Calculated properties

| Crystal | Symmetry | Theory | Remark | Result |
|---|---|---|---|---|
| monoclinic RbAgZrTe₃ | P2₁/m | r2SCAN+rVV10 | - | mean Bader charge (Rb) 0.79 e; mean Bader charge (Ag) 0.04 e; mean Bader charge (Zr) 1.82 e; mean Bader charge (Te) -0.88 e |
| cubic NpSi₃ | Pm-3m | r²SCAN | - | interband ε2 (0.5 eV) 43; interband ε2 (0.75 eV) 50; interband ε2 (1 eV) 46; interband ε2 (1.25 eV) 58; interband ε2 (1.5 eV) 67; interband ε2 (2 eV) 45 |
| tetragonal TiGa₂ | I4₁/amd | r²SCAN | - | field gradient Vzz (Ti) -1.25 ×10²¹ V/m²; field gradient's asymmetry (Ti) 0.73; quadrupole coupling size (Ti) 7.49 MHz; highest NQR line (Ti) 1.51 MHz |
| rhombohedral K₃Dy₃PaS₈ | R-3m | r2SCAN+rVV10 shifted to the HSE06 gap | 4f levels left out | calculated onset above band gap 0.17 eV; onset of direct absorption at 10 per μm 4.63 eV; direct absorption at 589 nm 2.1 per μm; efficiency of an ideal solar cell 0.5 μm thick by direct absorption 16.1 % |
| HfTaCu2Si4 | P4mm | r²SCAN | - | interband ε2 (0.5 eV) 21; interband ε2 (0.75 eV) 23; interband ε2 (1 eV) 35; interband ε2 (1.25 eV) 26; interband ε2 (1.5 eV) 26; interband ε2 (2 eV) 31 |
| tetragonal ScZr₂InC | P4/mmm | r²SCAN | metallic, and in good metals electrons carry most of the heat | bulk over shear modulus 1.41; longitudinal sound speed 6.32 km/s; transverse sound speed 3.82 km/s; mean sound speed 4.22 km/s; Debye temperature 472 K; minimum lattice thermal conductivity 1.1 W/(m K) |
| Cs2LiAgF6 | P-3m1 | r²SCAN | - | electron effective mass 36.00 electron masses |
| Sc2Au4ZnSn | R-3m | r²SCAN | - | mean Bader charge (Sc) 1.66 e; mean Bader charge (Au) -1.02 e; mean Bader charge (Zn) 0.51 e; mean Bader charge (Sn) 0.24 e |